Computed values

When the reaction GaH(g) + H* → GaH2* (insertion in a surface bond) at a surface Ga atom on H-covered GaN(0001) (H on three top atoms in four, 1.05 nm² cell) is calculated with RPBE//r2SCAN+rVV10 (remark: not checked against measurements), the activation energy with respect to the adsorbed reactant is 1.58 eV, the saddle-point energy relative to the separated reactants is -0.32 eV and the reverse barrier is 1.31 eV. When reacted AlMe2(OiPr) (inserted into a surface Ge-Si bond) on Si₀.₅Ge₀.₅(100)(2×1) surface with one hydrogen atom bonded to each end of every dimer (θ = 0.82 nm⁻²) is calculated with r2SCAN on r2SCAN+rVV10 geometries (remark: one random arrangement of the alloy; other products may be lower), the change in the vacuum energy level from the adsorbate-free to the adsorbate-covered surface is -0.35 eV. When sphalerite-type GaN with Zn and Si occupying 4.17% and 4.17% of the cation sublattice, respectively (zero stress, one Ga₄₄Zn₂Si₂N₄₈ special quasirandom structure (SQS)) is calculated with r2SCAN (remark: the same calculation in HSE06 missed its lab check), the computed band gap (counting any defect levels) is 1.65 eV. When the elementary step O₃* + * → O₂* + O* on Pt(111) is calculated with harmonic transition-state theory on rev-vdW-DF2 (remark: this method missed its lab check on barriers; it probably has a faster way to split), the log10(kf/s⁻¹) at 200 °C is 11.7, the log10(kf/s⁻¹) at 300 °C is 11.8, the log10(kf/s⁻¹) at 400 °C is 11.9, the log10 kb (s⁻¹ per site, unit coverages) at 300 °C is -1.7 and the common logarithm of the reaction probability per molecule striking the surface from the gas at 300 °C is 0.0. When the aqueous oxidation of the Si-H bond of Si(SiH3)F2-H (a cluster model of silicon) by peracetic acid (3 further explicit waters, etchant at 1 mol/L, multistep oxidation) is calculated with ωB97M-V/C-PCM//B3LYP-D4 (remark: this method missed its lab check; the change with temperature is unreliable), the log10 k (Eyring, per bond, k in s⁻¹, 80 °C, 1 M etchant) is -1.3. We ran RPBE//rev-vdW-DF2 on the elementary step CH₃NH₂* + * → CH₂NH₂* + H* on Ru(101̄5) (remark: not checked against measurements) and found that its ΔE_rxn (species adsorbed separately) is -0.27 eV. We ran r2SCAN+rVV10 on a Si atom (bonded to 3 H, and to O of the surface) of intact adsorbed SiH4 on HfO₂(1̄11) (monoclinic, hydroxylated, 2.3 terminal OH nm⁻² + 2.3 bridging OH nm⁻²) (θ = 0.76 nm⁻²) and found that its shortest Si-H bond distance is 1.47 Å, its Si-H bond length (max) is 1.61 Å, its Si–O bond length to the surface is 1.71 Å and its vertical distance above the highest heavy atom of the adsorbate-free surface is 0.5 Å. We ran transition-state theory on rev-vdW-DF2//r2SCAN+rVV10 on tricarbonyl(2,3-dimethylbutadiene)ruthenium adsorbed on a full inhibitor layer of bis(dimethylamino)dimethylsilane (bound by SiMe2(NMe2)2 + H* → SiC4H12N* + C2H7N; 2.1 per nm²) on amorphous SiO2 with 4.1 OH per nm² (1.45 nm² cell, gas at 10 Pa) (remark: not checked against measurements; one patch of a glass that a learned potential made; the slab has a lower form; with estimated vibrations) and found that its log10 θeq of the intact molecule at 250 °C, neglecting reactions is -8.8. We ran r2SCAN on an In atom (bonded to 4 O at 2.00 to 2.11 Å) (the higher in coupling of 2 such) in amorphous 2:1:2 indium-gallium-zinc oxide (non-defective cell, melt-quench realization 1) (remark: such values missed their lab check, which had only other elements; a learned potential made the glass) and found that its ¹¹⁵In quadrupolar coupling constant C_Q is -190 MHz and its asymmetry parameter of the nuclear quadrupole interaction is 0.79. We ran r2SCAN on r2SCAN+rVV10 geometries on a surface Ti atom (bonded to 7 Si, and to F of the adsorbate; level with the adsorbate-free surface's top heavy atom; one of 2 alike) beside reacted octafluorocyclobutane (split into F (on Ti), C4F5 (on Ti) and 2 × F (on Si and Ti)) on clean (001)-oriented C54 TiSi₂ surface (θ = 0.64 nm⁻²) (remark: the thin slab distorts; the surface is metastable, as it has a lower form; other products may be lower) and found that its ground-state Bader charge of Ti is 1.32 e and its Bader charge of Ti with the core hole (hole charge included) is 0.92 e. We ran r2SCAN-D4//ωB97X-D3(BJ) on the gas-phase Rh(CH₂CHCH₂)₃ + AlCl₃ ligand-exchange product complex before dissociation into Rh(CH₂CHCH₂)₂Cl and Al(CH₂CHCH₂)Cl₂ (2S+1 = 1) (remark: not checked against measurements) and found that its ΔH_298 with respect to the isolated reactants is -86.2 kJ mol⁻¹. We ran PBE0-D3(BJ) on the gas-phase reaction Al(EtCp)(CH3)2 → Al(cyclo[C(CH2)CHCHCHCH])(CH3)2 + CH3 (remark: not checked against measurements) and found that its molar reaction enthalpy at 298 K is 304.2 kJ mol⁻¹ and its ΔS at 298 K and 1 bar is 162 J/(mol K). We ran RPBE//r2SCAN+rVV10 on the removal of one surface atom as CuBr(g) on Br-covered Cu(100) at a coverage of 3.9 Br atoms/nm², starting from the clean surface (1.01 nm^2 surface supercell) (remark: not checked against measurements; an upper bound) and found that its E_removal (easiest site found, any ligands from the surface) is 2.88 eV. When the reaction H(g) → H(surface) on H-covered Al(111) at a coverage of 1.2 H atoms/nm², starting from the clean surface (0.83 nm^2 surface supercell) is calculated with RPBE//r2SCAN+rVV10 (remark: r2SCAN+rVV10 missed its lab check), the mean energy of reaction for building up this coverage from zero is -1.93 eV. When the gas-phase reaction Ti(OSiMe3)4 → Ti(OSiMe3)3 + OSiMe3 is calculated with r2SCAN-D4//PBE0-D3(BJ) (remark: not checked against measurements), the bond strength as the dissociation enthalpy at T = 298 K is 492.0 kJ mol⁻¹. When C in place of O in the a-Ta₂O₅ stack between TiN(001) electrodes, with an added 5.2 O/nm² (in the interfacial atomic layer of the electrode at interface 1, 1 Ta and 1 Ti nearest neighbours, areal density 8.6×10¹³ cm⁻²) is calculated with LAK (remark: one site in one model; the defect moves or rebonds away from this site; includes a wider rearrangement of the stack; only its sign was checked against measurements), the electron Schottky barrier shift (positive if the effective work function rises) is 0.02 eV. We ran scalar-relativistic LDA on a two-atom system of uncharged In and I in free space (lowest state found, impact parameter b = 0, vs. Ecm) (remark: not checked against measurements) and found that its distance of closest approach r0 at E = 1000 eV is 0.733 Å and its distance of closest approach r0 at E = 3000 eV is 0.529 Å. When a two-atom system of uncharged Na and Ti in free space (lowest state found, E_int/Vnn, with Vnn the nuclear repulsion energy) is calculated with scalar-relativistic r2SCAN (remark: not checked against measurements; r2SCAN's free Ti atom has a configuration that isn't the lowest in CCSD(T)), the screening function Φ(R = 1.3 Å) is 0.00641, the screening function Φ(R = 1.4 Å) is 0.00455, the screening function Φ(R = 1.5 Å) is 0.00325, the screening function Φ(R = 1.6 Å) is 0.00235, the screening function Φ(R = 1.8 Å) is 0.00126 and the screening function Φ(R = 2 Å) is 0.000633. When rock-salt LaS [Fm-3m] is calculated with r2SCAN + Boltzmann transport with electron-phonon scattering (remark: this method missed its lab check on Hall coefficients for a constant mean free path; without dispersion, so weakly bound layers or chains may lie too far apart), the normal Hall coefficient at 295 K (low field, negative for n-type conduction) is -2.93 ×10⁻¹⁰ m³/C and the lattice-scattering-limited Hall mobility at 295 K is 17 cm2/V·s. We ran r2SCAN+rVV10 on tetragonal P42/nmc HfO₂ with Mg substituting 3.12% of the cation sites and charge-compensating vacancies on 1.56% of the O sites (Hf₃₁MgO₆₃ SQS supercell, one configuration, matched to the polar phase's (001) plane at -1% biaxial strain, own lowest-energy orientation) (remark: this method missed its lab check; the tetragonal cell is distorted, and is tetragonal only on average) and found that its tr(ε^S)/3 (static, relative) is 26.7, its strain-clamped static relative permittivity normal to the film, fourfold axis perpendicular to the film normal is 31.8, its lowest eigenvalue of the clamped static dielectric tensor is 20.0, its intermediate principal clamped static permittivity ε^S is 25.6 and its ε_max^S (static, largest principal value) is 34.4. When the gas-phase reaction RhCp(chd) → RhCp + chd (chd: 1,3-cyclohexadiene) is calculated with a collision-limit estimate on CCSD(T)//PBE0-D3(BJ) (remark: not checked against measurements), the common logarithm of an upper bound on the high-pressure-limit rate constant in s⁻¹ at 200 °C is -19.5, the common logarithm of an upper bound on the high-pressure-limit rate constant in s⁻¹ at 300 °C is -12.6 and the common logarithm of an upper bound on the high-pressure-limit rate constant in s⁻¹ at 400 °C is -7.8. We ran vdW-DF2 on AlCl₃ on an initially clean (100) surface of TaC (0.78 intact molecules per nm²) and found that its shortest Al(adsorbate)-C(surface) bond length is 2.00 Å. When the gas-phase reaction AsPh3 → AsPh2 + Ph is calculated with a collision-limit estimate on ωB97M(2)//PBE0-D3(BJ) (remark: not checked against measurements), the common logarithm of an upper bound on the high-pressure-limit rate constant in s⁻¹ at 200 °C is -14.9, the common logarithm of an upper bound on the high-pressure-limit rate constant in s⁻¹ at 300 °C is -8.7 and the common logarithm of an upper bound on the high-pressure-limit rate constant in s⁻¹ at 400 °C is -4.3. We ran r2SCAN+rVV10 on a 4-atom Cu cluster on clean beta-phase Si₃N₄(0001) (most stable three-dimensional or standing geometry) (remark: the surface is metastable, as it has a lower form) and found that its shortest Cu-Cu distance in the cluster is 2.35 Å, its nearest-neighbor distance to a surface N atom is 1.88 Å, its cluster net charge from Bader analysis is 0.78 e, its cluster-projected net spin moment, Hirshfeld scheme is 0.7 μB and its cluster–substrate binding energy excluding the relaxation of the detached cluster (positive = bound) is 8.74 eV.